crystal; space group; case; functional; remark; result
HfZrO₄; Pc, monoclinic; Fe substitutional on Hf, polar orthorhombic phase, Hf and Zr in alternate (001) planes, charge 0, spin 3, about C1 symmetry, nucleus: O with 1 Fe at 2.08 Å, 2 Zr at 2.11 to 2.24 Å and 1 Hf at 2.23 Å, 2.08 Å from the atom with the most spin; DFT-HSE06; a lower, rearranged state exists; spin-up minus spin-down p occupation in the atom's PAW sphere 0.081 electrons
dissociative ionization of gaseous SbCl₂(SH) into SbCl(SH) + Cl⁺ + 2 e⁻ by electron impact; -; -; CCSD(T)//ωB97X-D3(BJ); not checked against measurements; thermochemical threshold Eth(0 K) 16.24 eV
amorphous InGaZnO4; -; "Zn atom (bonded to 5 O; 3.69 Å from the defect) at interstitial H (charge -1; as H on metal; nearest metals In at 1.9 Å, Ga at 2.0 Å, Zn at 2.6 Å, Ga at 3.1 Å and Zn at 3.4 Å)"; LAK on r²SCAN geometries; "such values missed their lab check; a learned potential made the glass; usually not the lowest form at this charge; the sign means little, as η is near 1"; ⁶⁷Zn quadrupolar coupling constant C_Q 18.8 MHz
clean p(2×2) Si(100) with tilted (buckled) surface dimers and adsorbed BCl₃; -; not dissociated, surface concentration 0.85E14 cm-2; RPA+rSE@PBEsol//r²SCAN+rVV10; "not checked against measurements; at best metastable, as a reacted form is lower in r2SCAN+rVV10"; ΔE_ads (negative means binding) -1.13 eV
4H-SiC; -; Fe substitutional on Si, 4H polytype, charge -1, spin 5/2, on the hexagonal site of Si, about C3v symmetry, nucleus: C with 3 Si at 1.84 to 1.85 Å and 1 Fe at 2.01 Å, 2.01 Å from the atom with the most spin; r²SCAN on HSE06 geometries; in a test radical the isotropic part was over 25% off the all-electron value; "isotropic ¹³C hyperfine coupling constant 6.34 MHz; axial component b of the carbon-13 hyperfine tensor (A∥ = a + 2b) 2.67 MHz"
anatase TiO₂; I4₁/amd, tetragonal; Pt interstitial defect; DFT-r2SCAN; -; "nearest-neighbour Pt–O distance, charge state +5 1.92 Å; nearest-neighbour Pt–O distance, charge state +4 1.98 Å"
bare (110) face of tungsten; -; tetrakis(dimethylamido)zirconium adsorbed, 1.13 nm² slab cell, gas phase at 10 Pa; transition-state theory on r²SCAN+rVV10; -; common logarithm of the fraction of sites occupied by the intact molecule at equilibrium at 250 °C, disregarding reactions 0.0
gaseous GeClI; -; name: chloroiodogermylene; ωB97X-D3(BJ); -; "germanium–chlorine distance 2.173 Å; germanium–iodine distance 2.516 Å; angle between the Ge–Cl and Ge–I bonds 100 deg"